DFT results

Cs$_{2}$ZnSn (space group Cmcm, #63), temperature: 300, doping: 20 by r2SCAN meta-GGA → complexity factor with 10²⁰ electrons per cm³ at 300 K 2.4, ratio of the best axis's peak power factor with electrons at 300 K to the worst axis's at that doping 6.4, complexity factor with 10²⁰ holes per cm³ at 300 K 2.2, ratio of the best axis's peak power factor with holes at 300 K to the worst axis's at that doping 6.9
CdFe4V2O12 (space group Cmce) by r2SCAN+U → energy of formation -1.9 eV per atom
YInHfTe$_{5}$ (space group P2$_{1}$/m, #11) by r2SCAN+rVV10 → density 6.23 g/cm³, energy above competing phases 139 meV/atom, cohesive energy 4.16 eV/atom
CrO(PO4) (space group P4/n) by r2SCAN+U → density 3.35 g/cm³, energy above competing phases 27 meV/atom
CrTa$_{2}$S$_{2}$ (space group I4/mmm, #139), double counting: fixed, bands: pbesol, kelvin: 600 by PBEsol+DMFT at 600 K with a fixed double counting, paramagnetic → paramagnet's gap by DMFT 0.0 eV, mass enhancement by DMFT 1.07, electronic heat capacity coefficient γ by DMFT, per formula unit 6.8 mJ/(mol K²), lasting local moment by DMFT 0.12 μB, largest instantaneous local moment along one axis by DMFT 1.63 μB
BaTi$_{2}$O$_{4}$ (space group Pnma, #62) by r2SCAN+U → net moment 0.0 μB per atom
Ca$_{2}$AlOsO$_{6}$ (space group P2$_{1}$/c, #14) by r2SCAN meta-GGA → largest atomic moment 1.32 μB, magnetisation 0.00 T, lead of parallel spins over the best other order -51 meV per magnetic atom
TiFe$_{4}$ZnSi$_{2}$ (space group P4/mmm, #123) by r2SCAN meta-GGA → theoretical band gap 0.0 eV